compound, symmetry, system, method, remark, result
Cu, Fm-3m, "free-standing 3.03 nm thick (110) film, 24 atomic layers, 300 K, current along [1-10]", PBEsol on rescaled r²SCAN geometries, not checked against measurements, "conductance per unit width in the ballistic limit 45.1 G₀/nm; ballistic conductance normalised to cross-sectional area 1.16 ×10¹⁵ S/m²; ballistic G/A as a fraction of the bulk value 0.977; conductivity ratio σ/σ_bulk assuming equal, constant relaxation times 0.917"
Co, P6₃/mmc, "suspended (0001)-oriented film, 2.97 nm in thickness,, d = 15 ML, current parallel to [1-100], T = 300 K", PBEsol, not checked against measurements, ballistic conductance per unit width for a Fermi level shift of -0.2 eV 40.7 G₀/nm; ballistic conductance per unit width for a Fermi level shift of -0.1 eV 41.4 G₀/nm; ballistic conductance per unit width for a Fermi level shift of +0.1 eV 43.3 G₀/nm; ballistic conductance per unit width for a Fermi level shift of +0.2 eV 45.2 G₀/nm
MoP, P-6m2, "suspended (11-20)-oriented film, 1.13 nm in thickness,, d = 7 ML, current parallel to [1-100], T = 300 K", r2SCAN, "not checked against measurements; magnetic here, unlike the bulk, perhaps spuriously; functionals differ widely on its moments", "conductance per unit width in the ballistic limit 4.35 G₀/nm; ballistic conductance normalised to cross-sectional area 0.298 ×10¹⁵ S/m²; ballistic G/A as a fraction of the bulk value 0.502; conductivity ratio σ/σ_bulk assuming equal, constant relaxation times 0.283; percentage of ballistic conductance carried by majority-spin electrons 50 %"
Ru, P6₃/mmc, "suspended (10-10)-oriented film, 0.7 nm in thickness,, [0001] transport at 300 K, ordered fluorine adlayer of 8.7 atoms per nm² on top of a slab of 6 atomic layers, each face cut at a plane of ruthenium 0.78 Å above the next plane", PBEsol on rescaled r²SCAN geometries, not checked against measurements; functionals differ widely on its moments, "conductance per unit width in the ballistic limit 8.77 G₀/nm; ballistic conductance normalised to cross-sectional area 0.971 ×10¹⁵ S/m²; ballistic G/A as a fraction of the bulk value 0.573; conductivity ratio σ/σ_bulk assuming equal, constant relaxation times 0.234; percentage of ballistic conductance carried by majority-spin electrons 52 %; G_bal/G_bal,clean along the same crystal direction 0.673"
Rh, Fm-3m, "suspended (110)-oriented film, 0.67 nm in thickness,, 5-atomic-layer slab, ordered N adsorption on the top side at a coverage of 9.8 × 10¹⁴ atoms/cm², conduction along [1-10] at 300 K", r2SCAN, "not checked against measurements; magnetic here, unlike the bulk, perhaps spuriously; functionals differ widely on its moments", "conductance per unit width in the ballistic limit 11.8 G₀/nm; ballistic conductance normalised to cross-sectional area 1.36 ×10¹⁵ S/m²; ballistic G/A as a fraction of the bulk value 0.586; conductivity ratio σ/σ_bulk assuming equal, constant relaxation times 0.371; percentage of ballistic conductance carried by majority-spin electrons 52 %; G_bal/G_bal,clean along the same crystal direction 0.877"
Ir, Fm-3m, "suspended (100)-oriented film, 0.77 nm in thickness,, 4-atomic-layer slab, ordered H adsorption on the top side at a coverage of 6.7 × 10¹⁴ atoms/cm², conduction along [011] at 300 K", r2SCAN, not checked against measurements, ballistic conductance per unit width for a Fermi level shift of -0.2 eV 17.6 G₀/nm; ballistic conductance per unit width for a Fermi level shift of -0.1 eV 18.1 G₀/nm; ballistic conductance per unit width for a Fermi level shift of +0.1 eV 15.4 G₀/nm; ballistic conductance per unit width for a Fermi level shift of +0.2 eV 14.3 G₀/nm
CoSi₂, Fm-3m, "suspended (110)-oriented film, 1.13 nm in thickness,, 6-atomic-layer slab, ordered O adsorption on the top side at a coverage of 5 × 10¹⁴ atoms/cm², conduction along [1-10] at 300 K", r2SCAN, not checked against measurements, ballistic conductance per unit width for a Fermi level shift of -0.2 eV 10.5 G₀/nm; ballistic conductance per unit width for a Fermi level shift of -0.1 eV 9.50 G₀/nm; ballistic conductance per unit width for a Fermi level shift of +0.1 eV 8.29 G₀/nm; ballistic conductance per unit width for a Fermi level shift of +0.2 eV 8.91 G₀/nm
MoSi₂, I4/mmm, "suspended (110)-oriented film, 1.81 nm in thickness,, d = 8 ML, current parallel to [1-10], T = 300 K", RPBE on rescaled r²SCAN geometries, not checked against measurements, "conductance per unit width in the ballistic limit 6.79 G₀/nm; ballistic conductance normalised to cross-sectional area 0.288 ×10¹⁵ S/m²; ballistic G/A as a fraction of the bulk value 2.48; conductivity ratio σ/σ_bulk assuming equal, constant relaxation times 1.48"
AlNi, Pm-3m, "suspended (110)-oriented film, 0.61 nm in thickness,, 3-atomic-layer slab, ordered H adsorption on the top side at a coverage of 8.6 × 10¹⁴ atoms/cm², conduction along [1-10] at 300 K", PBEsol on rescaled r²SCAN geometries, not checked against measurements, "conductance per unit width in the ballistic limit 6.23 G₀/nm; ballistic conductance normalised to cross-sectional area 0.795 ×10¹⁵ S/m²; ballistic G/A as a fraction of the bulk value 0.771; conductivity ratio σ/σ_bulk assuming equal, constant relaxation times 0.580; G_bal/G_bal,clean along the same crystal direction 0.901"
AlRu, Pm-3m, "suspended (110)-oriented film, 0.84 nm in thickness,, d = 4 ML, current parallel to [001], T = 300 K", r2SCAN, "not checked against measurements; magnetic here, unlike the bulk, perhaps spuriously; functionals differ widely on its moments", "conductance per unit width in the ballistic limit 11.8 G₀/nm; ballistic conductance normalised to cross-sectional area 1.09 ×10¹⁵ S/m²; ballistic G/A as a fraction of the bulk value 0.856; conductivity ratio σ/σ_bulk assuming equal, constant relaxation times 0.711; percentage of ballistic conductance carried by majority-spin electrons 51 %"
Ta, Im-3m, "suspended (111)-oriented film, 1.15 nm in thickness,, d = 12 ML, current parallel to [1-21], T = 300 K", PBEsol on rescaled r²SCAN geometries, not checked against measurements; functionals differ widely on its moments, ballistic conductance per unit width for a Fermi level shift of -0.2 eV 10.9 G₀/nm; ballistic conductance per unit width for a Fermi level shift of -0.1 eV 9.16 G₀/nm; ballistic conductance per unit width for a Fermi level shift of +0.1 eV 7.03 G₀/nm; ballistic conductance per unit width for a Fermi level shift of +0.2 eV 7.23 G₀/nm
NiSi, Pnma, "suspended (010)-oriented film, 1.17 nm in thickness,, 7-atomic-layer slab, ordered H adsorption on the top side at a coverage of 3.5 × 10¹⁴ atoms/cm², conduction along [001] at 300 K", r2SCAN, not checked against measurements, "conductance per unit width in the ballistic limit 5.39 G₀/nm; ballistic conductance normalised to cross-sectional area 0.357 ×10¹⁵ S/m²; ballistic G/A as a fraction of the bulk value 0.711; conductivity ratio σ/σ_bulk assuming equal, constant relaxation times 0.379; G_bal/G_bal,clean along the same crystal direction 0.801"
Al₂Cu, I4/mcm, "suspended (110)-oriented film, 1.98 nm in thickness,, [001] transport at 300 K, 19 atomic layers, two Al-terminated surfaces with an as-cut outer Al–Cu interlayer distance of 0.77 Å", PBEsol on rescaled r²SCAN geometries, not checked against measurements, "conductance per unit width in the ballistic limit 27.1 G₀/nm; ballistic conductance normalised to cross-sectional area 1.06 ×10¹⁵ S/m²; ballistic G/A as a fraction of the bulk value 0.927; conductivity ratio σ/σ_bulk assuming equal, constant relaxation times 0.819"